First-principles data

| compound | symmetry | theory | ΔEf [eV per atom] |
|---|---|---|---|
| Sc3CSe2 | Immm | DFT (r2SCAN) | -1.50 |
| Ca6Au2Ga | Fmmm | DFT (r2SCAN) | -0.52 |
| NaNp5S8 | I-4 | DFT (r2SCAN) | -2.10 |
| CaRh3Sb2 | C2/m | DFT (r2SCAN) | -0.68 |
| Fe2Pd8Te | C2/m | DFT (r2SCAN) | -0.17 |
| CoCrRuO6 | P42nm | r²SCAN+U | -1.45 |
| BaGaAl | Cm | DFT (r2SCAN) | -0.43 |
| Ca2FePtO6 | C2/m | r²SCAN+U | -2.02 |
| La4SiTe3 | I4/mmm | r²SCAN+rVV10 | -1.62 |
| Rb6CaTe4 | P63mc | r²SCAN+rVV10 | -1.34 |
| Rb2Si3B2O10 | Fdd2 | DFT (r2SCAN) | -2.81 |
| Y2Ir5ZnB2 | P4/mbm | DFT (r2SCAN) | -0.73 |